Within r2SCAN, zinc-blende BAs(211) (remark: may be polar) is found to have a surface energy of 1.91 J/m2.

Interstitial Co in Pb5Zr2Ti3O15 (No. 25) was studied in r²SCAN, against HSE06's band edges, where its defect's donor level, below the conduction-band bottom equals 0.23 eV and its defect's deepest level, from the nearer band edge equals 1.29 eV.

Hg27NS26 (No. 216) was studied in HSEsol, where its volume equals 24.6 Å³/atom.

CuAuSn(001) (No. 139) was studied in RPBE (remark: on (001), next to Au and Sn), where its barrier to splitting gaseous O2 in RPBE equals 0.50 eV, its barrier to splitting adsorbed O2 in RPBE equals 0.59 eV, its transition-state energy for splitting O2 in RPBE equals 0.50 eV and its energy of O2's fragments side by side in RPBE equals -1.33 eV.

Within r2SCAN, La2Ni4AgGe3 (P-4m2) is found to have a formation energy of -0.55 eV/atom.

Fe8Ga(101) (No. 139) was studied in r2SCAN, where its surface energy equals 2.26 J/m2.

Within HSE06, Mg2Sn3O8 (No. 186) is found to have a computed band gap of 4.03 eV.

Within the study of doping limits (r²SCAN, against HSE06's band edges), ZnAl2Se4 (No. 82) is found to have a n-type doping limit below the conduction-band bottom of 0.41 eV and a p-type doping limit above the valence-band top of 0.88 eV.

chalcopyrite CuAlTe2(110) was studied in r2SCAN, where its ionization potential equals 5.16 eV.

Y4Pt3Ga(101) (No. 6) was studied in r2SCAN, where its surface energy equals 1.21 J/m2.

Within r²SCAN+rVV10, NiIn24Si11S36 (No. 1) is found to have a density of 3.99 g/cm³, an energy above competing phases of 117 meV/atom and a cohesive energy of 3.78 eV/atom.

Within r2SCAN, Ti3Ge2 (P4/mbm) is found to have a density of 6.00 g/cm³, an energy above competing phases of 45 meV/atom, a cohesive energy of 5.06 eV/atom and a states at Fermi level of 0.66 per eV per atom.

Nb3Pd(310) (No. 223) was studied in r2SCAN, where its work function equals 4.01 eV.

Within r²SCAN+U, NaMnVO4 (Pnma) (face: (1 0 1)) is found to have an overpotential of oxygen evolution of 0.44 V, a free energy of the step from OH to O of 1.28 eV and a free energy of adsorbed OH of 0.65 eV.

Within r2SCAN, the (010) surface of Ca2Rh3Ga5 (Ibam) is found to have an adsorption energy of H by r2SCAN of -0.22 eV, an adsorption energy of S by r2SCAN of -1.623 eV and an adsorption energy of H less that of S by r2SCAN of 1.40 eV.

Hf5TiN5 (No. 12) was studied in r2SCAN, where its formation energy equals -1.72 eV/atom.